An O atom (bonded to 1 In and 2 Ga; 3.09 Å from the defect) at an O vacancy holding one H (charge -1; as H on metal; the missing O was bonded to 1 Ga and 3 Zn; nearest metals Ga at 1.7 Å, Zn at 1.8 Å, Zn at 2.1 Å, Ga at 3.7 Å and In at 3.7 Å) in amorphous InGaZnO4 of low density (4.75 g/cm³) was studied in LAK on r2SCAN geometries (remark: such values missed their lab check; a learned potential made the glass; it may ionize in a larger cell; metals trap two of the electrons, and in HSE06 such forms are almost never as stable as charge +1), where its ¹⁷O quadrupolar coupling constant C_Q equals 4.19 MHz.